Compound	Space group	System	Method	Remark	Result
intermetallic Co₃Cu	-	thin (112̄0)-oriented layer, approx. thickness: 7 Å, orientation: {110} (parent cubic basis)	GGA-PBEsol	-	DOS within ~0.2 eV of E_F 1.026 states/eV per atom; near-E_F spin polarization -67.70 %; maximum local spin moment 1.855 Bohr magnetons
rock-salt zirconium nitride(001) slab	-	15.9 Å thin film	r²SCAN	-	DOS within ~0.2 eV of E_F 0.338 states/eV per atom
BaSrRhO3	C2/m	(100) surface, 6.5 Å film	GGA-PBEsol	-	DOS within ~0.2 eV of E_F 0.408 states/eV per atom
orthorhombic intermetallic Au₂Ag₃(100) slab	Fdd2, no. 43	9.7 Å thin film	r²SCAN	doubtful	DOS within ~0.2 eV of E_F 0.240 states/eV per atom
orthorhombic intermetallic Mg₂Ir₃Zn₃	Amm2, no. 38	-	r2SCAN+SOC	-	DOS within ~0.2 eV of E_F 0.468 states/eV per atom
tetragonal intermetallic Zr₅AgIn₄	P4/mmm, no. 123	-	r²SCAN	-	DOS within ~0.2 eV of E_F 0.598 states/eV per atom
Heusler AlV₃(110) slab	-	6.4 Å thin film	vdW-DF-C09	-	DOS within ~0.2 eV of E_F 1.171 states/eV per atom
tetragonal intermetallic Ta₄MoCr(110) slab	P4/mmm, no. 123	8.9 Å thin film	r2SCAN+rVV10	-	DOS within ~0.2 eV of E_F 0.896 states/eV per atom
monoclinic intermetallic Mg₄Pt₂Ga₃(110) slab	C2/m, no. 12	8.1 Å thin film	r2SCAN+D3(BJ)-ATM	-	DOS within ~0.2 eV of E_F 0.453 states/eV per atom
ZrCu2Zn	Fm-3m	(110) surface, 8.7 Å film	HSE12s	-	DOS within ~0.2 eV of E_F 0.298 states/eV per atom
rhombohedral iridium platinum telluride (IrPtTe₆)	R3̄, no. 148	(101̄0) surface plane, 9.4 Å thin film	HSE	-	DOS within ~0.2 eV of E_F 0.327 states/eV per atom
tetragonal intermetallic Sc₅Au₄In(110) slab	P4/mmm, no. 123	9.5 Å thin film	HISS	-	DOS within ~0.2 eV of E_F 0.572 states/eV per atom